DFT results

DFT (PBEsol) predicts that PaSO(1 1 0) surface [F-43m] (d_slab = 10.5 Å) has a density of states within about 0.2 eV of the Fermi level of 1.964 states/eV per atom.
PW91 predicts that Cu(1 1 1) surface [Fm-3m] (d_slab = 8.4 Å) has a density of states within about 0.2 eV of the Fermi level of 0.342 states/eV per atom.
LDA (VWN) gives MoRu [P-6m2] a density of states within about 0.2 eV of the Fermi level of 0.895 states/eV per atom and a mean Fermi velocity of 5.135 10⁵ m/s.
DFT (PBEsol) gives LaPtGe(1 1 0) surface [I4₁md] (d_slab = 4.6 Å) a density of states within about 0.2 eV of the Fermi level of 0.566 states/eV per atom.